Within DFT (r2SCAN), a N3≡Si• dangling bond near the Si3N4/Al0.25Ga0.75N polar-face interfaces (1.0 Å into the amorphous Si3N4 from interface 2, the N face, (000-1), of Al0.25Ga0.75N against Si3N4, total charge 0, reaction: among the atoms of Si• + HCl, a step that breaks N-Si and Si-H and forms N-H and Si-Cl) (remark: one path at one site in one model; not checked against measurements) is found to have a ΔEIS vs. DB⁰ + HCl(g) of -0.02 eV and a reaction energy from isolated reactants to isolated products of 0.76 eV.

Within rev-vdW-DF2, COH/Ir(111) is found to have a smallest bond length between C of the adsorbate and Ir of the surface of 2.01 Å, a C-O bond length of the adsorbed species of 1.34 Å and an O-H bond length of the adsorbed species of 0.98 Å.

Within transition-state theory on rev-vdW-DF2//r2SCAN+rVV10, the reaction Zr(NMe2)4 → Zr(NMe2)3* + NMe2* (Zr(NMe2)4 = tetrakis(dimethylamido)zirconium) on pristine (100) surface of TiN (1.16 nm² cell, gas at 10 Pa) (remark: this method missed its lab check on sticking probabilities; crowded by its periodic images; the product can fall back, so it assumes a further step that takes 1 s; with estimated vibrations) is found to have a log10 of the net turnover frequency in s⁻¹ at 150 °C, neglecting competing reactions of -7.8, a log10 of the net turnover frequency in s⁻¹ at 250 °C, neglecting competing reactions of -6.6, a log10 of the net turnover frequency in s⁻¹ at 350 °C, neglecting competing reactions of -5.8 and a log10 of the net turnover frequency in s⁻¹ at 450 °C, neglecting competing reactions of -7.1.

Within PBEsol on rescaled r2SCAN geometries, the V_Al–C complex in NiAl (nickel monoaluminide) (Pm-3m, #221) (C next to 5 Ni and 1 Al, host Ni displaced off the lattice sites) (remark: not checked against measurements; the lone vacancy reconstructs, with one Ni atom moved from its own site to a site of Al) is found to have a binding energy of interstitial carbon to the vacancy excluding ZPE (positive for attraction) of 1.32 eV and a C–vacancy binding energy (relative to interstitial C, positive for attraction, with r2SCAN ZPE correction) of 1.32 eV.